Computed values

| Compound | Space group | System | Theory | Remark | Result |
|---|---|---|---|---|---|
| spinel Mg₂GeO₄ | - | Pb on the Ge site (Pb_Ge), 1 in 8 | DFT (r2SCAN) | - | lattice constant a 8.312 Å; mean distance from the doped site to its 4 nearest neighbours 2.047 Å; change in volume per atom 2.354 % |
| monoclinic BaBiO₃ | C2/m | - | DFT-PBEsol | - | density of states within about 0.4 eV of the Fermi level 0.078 states/eV per atom |
| Co-Pt compound Co₂Pt | Pnma | (100) surface plane, 10.3 Å film | DFT-PBEsol | - | density of states within about 0.2 eV of the Fermi level 1.094 states/eV per atom; spin polarisation near the Fermi level -62.94 %; largest spin moment on one atom 1.983 μB |
| Ge1 Ni3 Si1 | P6̄m2 | (112̄0) surface plane, 7.6 Å film | vdW-DF | - | density of states within about 0.2 eV of the Fermi level 0.526 states/eV per atom |
| SrCaRuCuZn6 | Cm | - | PET-OMat-S (machine-learned potential) | - | shear modulus (Hill average) 15.43 GPa; Young's modulus (Hill average) 42.45 GPa; highest zone-centre vibration of the computed cell 290.6 cm⁻¹; Poisson's ratio (Hill average) 0.376; longitudinal speed of sound in a polycrystal 3.773 km/s; transverse speed of sound in a polycrystal 1.682 km/s |
| yttrium indium nitride Y₆In₂N | Fm3̄m | Tl on the In site (Tl_In), 1 in 8 | optB88-vdW | doubtful: it includes the strain energy of another functional's geometry | substitution energy 0.26 eV |
| hafnium tungsten iridium oxide Hf₂WIrO₈ | Cmmm | neutral vacant O site (Va_O) (next to 2 Hf and 1 Ir), 24-atom cell | GAM | - | net spin moment of the cell 0.096 μB; largest spin moment on one atom 0.049 μB |
| Bi3Se3O | P63/m | neutral Bi-on-Se antisite, 28-atom cell | DFT (r2SCAN) | - | mean outward shift of the defect site's first shell of neighbours 0.007 Å; largest shift of a host atom 0.145 Å |
| ZrMnPt2 | I-4m2 | (100) surface, 7.8 Å film | DFT-PBEsol | - | net magnetic moment 0.93 μB/atom |
| Sr-Ag-Zn compound Sr₂Ag₂Zn | C2/m | - | BEEF-vdW | - | density of states within about 0.4 eV of the Fermi level 0.557 states/eV per atom |
| Ge1 Ni2 Pd2 Si1 | P4mm | neutral Ge-on-Pd antisite (Ge_Pd) (next to 4 Ge, 4 Ni, 4 Pd and 1 Si), 24-atom cell | r²SCAN+rVV10 | - | density of states within about 0.4 eV of the Fermi level 0.337 states/eV per atom |
| ordered PbS₀.₅Se₀.₅ | P4/nmm | - | hybrid DFT (HSE06) | - | volume 28.0 Å³/atom |